With r2SCAN+rVV10, we obtain for ZrO2 (polar orthorhombic Pca2₁) doped with Gd on 6.25% of the cation sublattice and charge-balanced by vacancies on 1.56% of O sites ((001) film, ε_xx = ε_yy = +2%, single SQS cell (Zr30Gd2O63)) a mean Born charge of gadolinium of 4.04 e, a mean Born charge of zirconium of 5.34 e and a mean Born charge of oxygen of -2.67 e.
Calculations on the P21/c monoclinic phase of HfO2 with Gd dopants at 6.25% of cation sites and charge-neutralizing O vacancies at 1.56% of sites (0% biaxial strain relative to the polar phase's (001) plane, lowest-energy orientation for this phase, one Hf30Gd2O63 SQS cell) with r2SCAN+rVV10 yield a mean Born charge of gadolinium of 3.93 e, a mean Born charge of hafnium of 5.10 e and a mean Born charge of oxygen of -2.56 e.